(101̄0)-oriented WZ AlAs surface, film 10.4 angstroms in thickness | SCAN | computed direct band gap 1.997 eV [experiment: bulk AlAs (zincblende, F-43m): smallest direct gap 3.0 eV]